{"formula": "an extra Ga atom in porous organosilicate glass (SiCOH) with two methyl groups to three Si", "case": "charge +2, Fermi level at mid-gap, mean over cells' lowest sites", "xc": "r2SCAN+rVV10 on r2SCAN geometries", "remark": "not checked against measurements; the glass is a bond-switching model", "solution energy (against bulk Ga) [eV]": 4.95, "solution energy (against a free Ga atom) [eV]": 1.92}
{"formula": "organosilicate glass (SiCOH) with CH3/Si = 2/3 (Si27C18O45H54 model)", "case": "one HF molecule, min.-energy site, 1 cell, d(center–nearest atom) = 2.61 Å in pristine glass, min. contact d(H···O) = 1.69 Å", "xc": "rev-vdW-DF2 on r2SCAN+rVV10 geometries", "remark": "not checked against measurements; the glass is a bond-switching model", "solution energy (from the free gas, negative if bound) [eV]": -0.49}
{"formula": "Ti2AlC", "sg": "P6_3/mmc, no. 194", "case": "molybdenum on the titanium site", "xc": "optB86b-vdW on r2SCAN geometries", "remark": "not checked against measurements", "solution energy (against bulk Mo and bulk Ti) [eV]": 0.62}
{"formula": "IrSi", "sg": "Pnma, no. 62", "case": "V_Ir–N complex, 3 Si and 1 Ir around the N atom, energy to form the vacancy counted, N2 gas as the N source, removed Ir placed in a pure Ir reservoir", "xc": "DFT (r2SCAN)", "remark": "not checked against measurements", "solution energy (without zero-point energy) [eV]": 1.92, "solution energy (with zero-point energy) [eV]": 1.96}
{"formula": "Cu", "sg": "Fm-3m", "case": "He trapped at a vacancy, He next to 12 Cu, including the vacancy's formation, He taken from He gas", "xc": "r2SCAN+rVV10 on rescaled r2SCAN geometries", "remark": "not checked against measurements", "solution energy (without zero-point energy) [eV]": 2.83, "solution energy (with zero-point energy from r2SCAN) [eV]": 2.90}
{"formula": "carbon-doped oxide (SiCOH) with one CH3 per Si (amorphous Si22C22O33H66 model)", "case": "one H2 molecule, lowest-energy site in one cell, centered 2.7 Å from the nearest atom of the pristine glass, shortest H–H contact 2.46 Å", "xc": "rev-vdW-DF2 on r2SCAN+rVV10 geometries", "remark": "not checked against measurements; the glass is a bond-switching model", "solution energy (from the free gas, negative if bound) [eV]": -0.14}
{"formula": "amorphous SiBCN with 8% H (modelled as Si28B24N54C8H10)", "case": "one triplet O2 molecule, at one cell's lowest site, centred 3 Å from the nearest atom of the undisturbed glass, closest contact O to H 2.94 Å", "xc": "rev-vdW-DF2 on r2SCAN+rVV10 geometries", "remark": "not checked against measurements; the glass is a bond-switching model; bonds of the glass change; the search can miss sites where the gas takes an electron or reacts; counted from a lower form of the glass", "solution energy (from the free gas, negative if bound) [eV]": -0.32}
{"formula": "RuAl", "sg": "Pm-3m, no. 221", "case": "magnesium on the ruthenium site", "xc": "PBEsol on r2SCAN geometries", "remark": "not checked against measurements", "solution energy (against bulk Mg and bulk Ru) [eV]": 0.86}
{"formula": "an extra W atom in amorphous W36Si14N50", "case": "relaxed from the largest voids, mean over sites", "xc": "RPBE on r2SCAN geometries", "remark": "not checked against measurements; a learned potential made the glass; the glass settled further at some sites", "solution energy (against bulk W) [eV]": 0.71}
{"formula": "Ru2Al3", "sg": "I4/mmm, no. 139", "case": "V_Ru–N complex, N uptake from NH3 with H2 evolution, at a site bordered by 5 Al, counting the cost of creating the vacancy by moving one Ru to its elemental phase", "xc": "DFT (r2SCAN)", "remark": "not checked against measurements", "solution energy (without zero-point energy) [eV]": 2.93, "solution energy (with zero-point energy) [eV]": 2.51}
{"formula": "TiN", "sg": "Fm-3m, no. 225", "case": "aluminum on the nitrogen site", "xc": "optB86b-vdW on r2SCAN geometries", "remark": "not checked against measurements", "solution energy (against bulk Al and N2) [eV]": 8.74}
{"formula": "AlN (amorphous)", "case": "one H2 molecule, min.-energy site, 1 cell, d(center–nearest atom) = 2.36 Å in pristine glass, min. contact d(H···N) = 2.20 Å", "xc": "rev-vdW-DF2 on r2SCAN+rVV10 geometries", "remark": "not checked against measurements; a learned potential made the glass; for the intact gas, which may also react with the glass", "solution energy (from the free gas, negative if bound) [eV]": 0.66}
{"formula": "interstitial Mo in amorphous ZrB2", "case": "relaxed from the largest voids, site-averaged", "xc": "DFT (r2SCAN)", "remark": "not checked against measurements; a learned potential made the glass", "solution energy (against bulk Mo) [eV]": 0.31}
{"formula": "HfSiO4 (amorphous)", "case": "one triplet O2 molecule, lowest-energy site in one cell, centered 2.68 Å from the nearest atom of the pristine glass, shortest O–O contact 2.68 Å", "xc": "r2SCAN on r2SCAN+rVV10 geometries", "remark": "not checked against measurements; a learned potential made the glass; the search can miss sites where the gas takes an electron or reacts", "solution energy (from the free gas, negative if bound) [eV]": 0.08}
{"formula": "a-SiCN:H with 39 at.% H (modeled as Si36N22C28H54)", "case": "one HF molecule, min.-energy site, 1 cell, d(center–nearest atom) = 2.23 Å in pristine glass, min. contact d(H···N) = 1.54 Å", "xc": "r2SCAN on r2SCAN+rVV10 geometries", "remark": "not checked against measurements; the glass is a bond-switching model; for the intact gas, which may also react with the glass", "solution energy (from the free gas, negative if bound) [eV]": -0.73}
{"formula": "Si32P4O74 supercell representing PSG with Si/P = 8", "case": "one Xe atom, min.-energy site, 1 cell, d(center–nearest atom) = 3 Å in pristine glass, min. contact d(Xe···O) = 3.21 Å", "xc": "rev-vdW-DF2 on r2SCAN+rVV10 geometries", "remark": "not checked against measurements; the glass is a bond-switching model", "solution energy (from the free gas, negative if bound) [eV]": -0.11}
{"formula": "CoSi2", "sg": "Fm-3m, no. 225", "case": "tungsten on the cobalt site, element-rich limits at μ_i = μ_i(pure element) or where a vacancy formation energy reaches zero, other compounds neglected", "xc": "DFT (r2SCAN)", "remark": "not checked against measurements", "solution energy (Co-rich, W from bulk W) [eV]": 3.24, "solution energy (Si-rich, W from bulk W) [eV]": 2.01}
{"formula": "ZrN", "sg": "Fm-3m, no. 225", "case": "molybdenum on the zirconium site", "xc": "optB86b-vdW on r2SCAN geometries", "remark": "not checked against measurements", "solution energy (against bulk Mo and bulk Zr) [eV]": 3.16}
{"formula": "RhAl", "sg": "Pm-3m, no. 221", "case": "V_Al–C complex, C adjacent to 1 Al and 4 Rh, including the cost of creating the vacancy, diamond as C source, elemental reservoir for the removed Al", "xc": "r2SCAN+rVV10 on rescaled r2SCAN geometries", "remark": "not checked against measurements", "solution energy (without zero-point energy) [eV]": 6.08}
{"formula": "NiAl", "sg": "Pm-3m, no. 221", "case": "V_Ni–C complex, C adjacent to 1 Ni and 4 Al, including the cost of creating the vacancy, diamond as C source, elemental reservoir for the removed Ni", "xc": "PBEsol on rescaled r2SCAN geometries", "remark": "not checked against measurements", "solution energy (without zero-point energy) [eV]": 3.77}
{"formula": "interstitial K in amorphous Al2O3", "case": "q = +1, E_F = E_g/2 above the VBM, average of the lowest-energy sites of all cells", "xc": "HSE06 on r2SCAN geometries", "remark": "not checked against measurements; a learned potential made the glass; the glass settled further in some cells", "solution energy (against a free K atom) [eV]": -2.07}
{"formula": "organosilicate glass (SiCOH) with CH2 as a quarter of its bridges (modelled as Si32C16O48H32)", "case": "one Ar atom, at one cell's lowest site, centred 2.85 Å from the nearest atom of the undisturbed glass, closest contact Ar to H 2.88 Å", "xc": "r2SCAN on r2SCAN+rVV10 geometries", "remark": "not checked against measurements; the glass is a bond-switching model", "solution energy (from the free gas, negative if bound) [eV]": -0.05}
{"formula": "Pt", "sg": "Fm-3m, no. 225", "case": "chlorine in an interstitial position, lowest-energy site, Cl coordinated by 4 Pt, relative to gas-phase Cl2", "xc": "r2SCAN+rVV10 on rescaled r2SCAN geometries", "remark": "not checked against measurements; run without spin, though r2SCAN would give the crystal moments; the small cell strains the interstitial, raising its energy", "solution energy (without zero-point energy) [eV]": 5.25, "solution energy (with zero-point energy from r2SCAN) [eV]": 5.31}
{"formula": "Ta2N", "sg": "P-31m, no. 162", "case": "ruthenium on the tantalum site", "xc": "DFT (r2SCAN)", "remark": "not checked against measurements", "solution energy (against bulk Ru and bulk Ta) [eV]": 2.25}
{"formula": "TaC", "sg": "Fm-3m", "case": "N trapped at a vacancy of C, N next to 6 Ta, including the vacancy's formation, N taken from N2 gas, removed C referred to the pure element", "xc": "RPBE on rescaled r2SCAN geometries", "remark": "not checked against measurements", "solution energy (without zero-point energy) [eV]": -0.24, "solution energy (with zero-point energy from r2SCAN) [eV]": -0.24}
{"formula": "Ti5Si3", "sg": "P63/mcm", "case": "interstitial Zn", "xc": "DFT (r2SCAN)", "remark": "not checked against measurements", "solution energy (against bulk Zn) [eV]": 1.30}
{"formula": "TiAl3", "sg": "I4/mmm, no. 139", "case": "gold on the titanium site, element-rich limits at μ_i = μ_i(pure element) or where a vacancy formation energy reaches zero, other compounds neglected", "xc": "DFT (r2SCAN)", "remark": "not checked against measurements", "solution energy (Ti-rich, Au from bulk Au) [eV]": 1.77, "solution energy (Al-rich, Au from bulk Au) [eV]": 0.04}
{"formula": "interstitial Cu in amorphous GeSe", "case": "q = 0, average of the lowest-energy sites of the cells", "xc": "r2SCAN+rVV10 on r2SCAN geometries", "remark": "not checked against measurements; a learned potential made the glass; charge or spin leaves the guest in some cells; an electronic state is unsure", "solution energy (against bulk Cu) [eV]": 0.11, "solution energy (against a free Cu atom) [eV]": -4.02}
{"formula": "amorphous Ga2O3", "case": "one H2O molecule, at one cell's lowest site, centred 2.24 Å from the nearest atom of the undisturbed glass, closest contact H to O 1.45 Å", "xc": "r2SCAN+rVV10", "remark": "not checked against measurements; a learned potential made the glass; bonds of the glass change; for the intact gas, which may also react with the glass; a lower site may be missing", "solution energy (from the free gas, negative if bound) [eV]": -0.49, "zero-point correction to the solution energy [eV]": 0.12}
{"formula": "Si40C44H60 model of a-SiC:H at 42 at% H", "case": "one Kr atom, min.-energy site, 1 cell, d(center–nearest atom) = 2.23 Å in pristine glass, min. contact d(Kr···H) = 2.48 Å", "xc": "r2SCAN+rVV10", "remark": "not checked against measurements; the glass is a bond-switching model", "solution energy (from the free gas, negative if bound) [eV]": 0.20, "zero-point correction to the solution energy [eV]": 0.02}
{"formula": "an extra Mg atom in amorphous SiO2 of low density", "case": "charge +2, Fermi level at mid-gap, mean over cells' lowest sites", "xc": "r2SCAN+rVV10 on r2SCAN geometries", "remark": "not checked against measurements; the glass is a bond-switching model", "solution energy (against bulk Mg) [eV]": 0.05, "solution energy (against a free Mg atom) [eV]": -1.77}
{"formula": "CuAl2", "sg": "I4/mcm", "case": "Na on Cu's site", "xc": "DFT (r2SCAN)", "remark": "not checked against measurements", "solution energy (against bulk Na and bulk Cu) [eV]": 3.17}